| formula | space group | system | theory | remark | result |
|---|---|---|---|---|---|
| TlNiGaF<sub>6</sub> | P312, trigonal | - | GGA-PBEsol | - | calculated widest gap near the Fermi level 1.557 eV; calculated gap between filled and empty levels 1.557 eV |
| ZnWO4 | P2/c | B substituting for Zn, 1 in 4 | HSE | - | calculated widest gap near the Fermi level 2.310 eV; calculated gap between filled and empty levels 2.310 eV; net spin moment of the cell 1 μB; largest spin moment on one atom 0.454 μB |
| ilmenite-type zinc metagermanate | R-3, rhombohedral | Rh<sub>Ge</sub> defect, site fraction 1/8 | r²SCAN | doubtful: the run may have ended in a false, metastable or unconverged electronic or spin state | calculated widest gap near the Fermi level 2.097 eV; calculated gap between filled and empty levels 0.000 eV |
| HfZr<sub>3</sub>S<sub>8</sub> | - | ultrathin sheet | N12-SX | - | calculated widest gap near the Fermi level 2.102 eV; calculated gap between filled and empty levels 2.102 eV |
| platinum diselenide | - | Cl<sub>Se</sub> defect in a sheet, 12.5% Cl doping | r²SCAN | - | calculated widest gap near the Fermi level 1.077 eV; calculated gap between filled and empty levels 0.000 eV |
| ZrPtSSe<sub>3</sub> | Pm, monoclinic | - | r2SCAN0 | - | calculated widest gap near the Fermi level 1.526 eV; calculated gap between filled and empty levels 1.526 eV |
| AuRhO2 | P63/mmc | neutral Au-on-Rh antisite, 32-atom cell | HSE | - | calculated widest gap near the Fermi level 0.767 eV; calculated gap between filled and empty levels 0.767 eV; net spin moment of the cell 2 μB; largest spin moment on one atom 0.899 μB |
| Ti<sub>3</sub>Pt<sub>3</sub>Ge<sub>2</sub>Si | Imm2, orthorhombic | neutral Ge<sub>Ti</sub> defect (site 1 of 2), 36 atoms per supercell | r2SCAN0 | - | calculated widest gap near the Fermi level 1.585 eV; calculated gap between filled and empty levels 1.585 eV |
| Cd<sub>3</sub>ZnS<sub>3</sub>Se | Amm2, orthorhombic | neutral Cd<sub>i</sub> defect, 32 atoms per supercell | TM | doubtful | calculated widest gap near the Fermi level 0.401 eV |
| Rb<sub>2</sub>SrSn<sub>2</sub>Se<sub>4</sub> | C2/m, monoclinic | - | HSE | - | calculated widest gap near the Fermi level 1.185 eV; calculated gap between filled and empty levels 1.185 eV |
| Rb2CdGe | Cmcm | Sn substituting for Ge, 1 in 8 | HSE | - | calculated widest gap near the Fermi level 0.539 eV; calculated gap between filled and empty levels 0.539 eV |
| Cd<sub>3</sub>Zn<sub>4</sub>SSe<sub>6</sub> | Cm, monoclinic | Sb<sub>Zn</sub> defect (site 3 of 4), site fraction 1/12 | r2SCAN+rVV10 | doubtful: a missing or small moment may come from starting with too little spin, or none | calculated widest gap near the Fermi level 1.101 eV; calculated gap between filled and empty levels 0.000 eV |
| RaSrHfSnO<sub>6</sub> | F-43m, cubic | La<sub>Ra</sub> defect, site fraction 1/4 | r²SCAN | - | calculated widest gap near the Fermi level 4.482 eV; calculated gap between filled and empty levels 0.000 eV |
| MgPbSSe | P2/m, monoclinic | - | B1WC | - | calculated widest gap near the Fermi level 1.325 eV; calculated gap between filled and empty levels 1.325 eV |
| Cs<sub>2</sub>BaI<sub>4</sub> | C2/m, monoclinic | - | TASK | - | calculated widest gap near the Fermi level 5.357 eV; calculated gap between filled and empty levels 5.357 eV |
| Sc<sub>3</sub>GaAl<sub>2</sub>N<sub>6</sub> | P-3m1, trigonal | neutral Va<sub>Sc</sub> defect (site 1 of 2), 48 atoms per supercell | HSE | doubtful: the moment doesn't fit the electron count, so bands are partly filled on this k-mesh | calculated widest gap near the Fermi level 1.420 eV; calculated gap between filled and empty levels 0.000 eV; net spin moment of the cell 2.5 μB; largest spin moment on one atom 0.312 μB |
| In<sub>5</sub>Al<sub>3</sub>P<sub>8</sub> | Cm, monoclinic | N<sub>P</sub> defect (site 1 of 8), site fraction 1/16 | HSE | - | calculated widest gap near the Fermi level 1.204 eV; calculated gap between filled and empty levels 1.204 eV |
| In<sub>3</sub>SeF<sub>7</sub> | - | Br<sub>F</sub> defect (site 1 of 3) in a sheet, site fraction 1/21 | HISS | - | calculated widest gap near the Fermi level 5.156 eV; calculated gap between filled and empty levels 5.156 eV |
| InGeI3 | Cmcm | neutral I vacancy (site 2 of 2), 30-atom cell | HSE | - | calculated widest gap near the Fermi level 2.014 eV; calculated gap between filled and empty levels 0.000 eV |
| Mg<sub>2</sub>Sn<sub>2</sub>GeO<sub>8</sub> | C2/m, monoclinic | - | PBE0 | - | calculated widest gap near the Fermi level 4.858 eV; calculated gap between filled and empty levels 4.858 eV |
| Al<sub>2</sub>BP<sub>2</sub>As | P3m1, trigonal | - | HSE | - | calculated widest gap near the Fermi level 1.977 eV; calculated gap between filled and empty levels 1.977 eV |
| Hg2ZnO3 | Cmc21 | - | r2SCAN0 | - | calculated widest gap near the Fermi level 0.878 eV; calculated gap between filled and empty levels 0.878 eV |
| NaSrBO3 | P21/c | Pb substituting for Na, 1 in 8 | HSE | - | calculated widest gap near the Fermi level 3.060 eV; calculated gap between filled and empty levels 1.478 eV; net spin moment of the cell 1 μB; largest spin moment on one atom 0.161 μB |
| CdZnSi<sub>2</sub>P<sub>4</sub> | I-4, tetragonal | Sb<sub>Zn</sub> defect, site fraction 1/5 | HSE | - | calculated widest gap near the Fermi level 0.744 eV; calculated gap between filled and empty levels 0.000 eV |